First-principles data

r²SCAN gives Na₂S₂SeTeY₂ (space group Amm2, no. 38) a hole conductivity effective mass (directional harmonic mean) of 0.394 mₑ, a max. Γ phonon freq. (computed cell) of 301.6 1/cm and an energy relative to the composition-weighted average of YNaSSe and YNaSTe in their Cmmm forms of 3.034 meV atom⁻¹.
HSE12s+SOC predicts that MgNb₂O₆ (space group C2/m, no. 12) has a hole conductivity effective mass (directional harmonic mean) of 2.368 mₑ.
OFR2 gives Mg2Zn2STe3 (space group Pm) a hole conductivity effective mass (directional harmonic mean) of 0.361 mₑ.
PBEsol gives Ag₂S₂Sr (space group P3̄m1, no. 164) a hole conductivity effective mass (directional harmonic mean) of 0.317 mₑ, a Hill shear modulus of 26.96 GPa, a Hill Young's modulus E_H of 71.21 GPa, a C11 of 109.2 GPa and a C12 of 47.46 GPa.
SCAN gives O₄SiTi (space group I4̄m2, no. 119) (remark: doubtful) a hole conductivity effective mass (directional harmonic mean) of 1.632 mₑ.
r2SCAN+D3(BJ) gives Ba2ZrPdO6 (space group Fm-3m) (remark: doubtful) a hole conductivity effective mass (directional harmonic mean) of 2.563 mₑ.
HLE17 gives Hg₂Mg₃Se₅ (space group R3m, no. 160) a hole conductivity effective mass (directional harmonic mean) of 0.355 mₑ.
LDA gives ZrTiS4Br3Cl (space group P1) a hole conductivity effective mass (directional harmonic mean) of 1.721 mₑ.
HLE16 predicts that LaYW2N6 (space group Amm2) (remark: doubtful) has a hole conductivity effective mass (directional harmonic mean) of 1.667 mₑ.
PBEsol predicts that Na₂SSe (space group P6₃mc, no. 186) has a hole conductivity effective mass (directional harmonic mean) of 0.655 mₑ, a Hill shear modulus of 13.38 GPa, a Hill Young's modulus E_H of 34.15 GPa, a max. Γ phonon freq. (computed cell) of 343.1 1/cm, an energy relative to the composition-weighted average of NaSe and NaS in their P63/mmc forms of 10.84 meV atom⁻¹ and a ν_VRH of 0.276.
r2SCAN+rVV10 gives Mg₃SeSnTe₃ (space group Pmm2, no. 25) a hole conductivity effective mass (directional harmonic mean) of 0.717 mₑ.
rev-vdW-DF2 gives BaP₂Zn₂ (space group P3̄m1, no. 164) (at the lattice parameters of SrZn₂P₂) a hole conductivity effective mass (directional harmonic mean) of 0.221 mₑ.
PBEsol gives PbMgSnS3 (space group Imm2) (remark: doubtful: the gap is so narrow that the bands may be inverted) a hole conductivity effective mass (directional harmonic mean) of 0.308 mₑ.
SOGGA predicts that Ag₄BaCaS₄ (space group C2/m, no. 12) has a hole conductivity effective mass (directional harmonic mean) of 0.381 mₑ.
r²SCAN predicts that FeInLa₂O₆ (space group R3̄, no. 148) (remark: not the ground state; doubtful) has a hole conductivity effective mass (directional harmonic mean) of 1.023 mₑ.
optPBE-vdW gives Br₂HK (space group R3̄m, no. 166) a hole conductivity effective mass (directional harmonic mean) of 1.424 mₑ, a C11 of 10.66 GPa, a C12 of 8.70 GPa, a C13 of 10.85 GPa and a C33 of 25.36 GPa.
rVV10 gives MoS₅SeW₂ (space group Cm, no. 8) a hole conductivity effective mass (directional harmonic mean) of 0.740 mₑ, a Hill shear modulus of 35.74 GPa, a Hill Young's modulus E_H of 88.63 GPa and a ν_VRH of 0.240.
HSE06 predicts that Mn2OSe (space group I-42d) (remark: not the ground state) has a hole conductivity effective mass (directional harmonic mean) of 0.463 mₑ and a maximum atom-resolved spin moment of 4.304 μ_B.
SOGGA gives K₅PS (space group P4/mmm, no. 123) (remark: doubtful) a hole conductivity effective mass (directional harmonic mean) of 0.596 mₑ.
r2SCAN+D3(BJ) gives Bi2OTe2 (space group C2/m) (remark: doubtful) a hole conductivity effective mass (directional harmonic mean) of 0.461 mₑ.
r²SCAN gives CuLiO₄Sr₂ (space group P4/mmm, no. 123) a hole conductivity effective mass (directional harmonic mean) of 1.021 mₑ.
LDA predicts that CuCdGaS3 (space group Cm) (remark: doubtful) has a hole conductivity effective mass (directional harmonic mean) of 0.286 mₑ.
r²SCAN gives Rb3NaAuICl2 (space group Pm) (remark: doubtful) a hole conductivity effective mass (directional harmonic mean) of 2.207 mₑ.
r²SCAN predicts that Ga6AsP3Sb2 (space group P1) has a hole conductivity effective mass (directional harmonic mean) of 0.149 mₑ.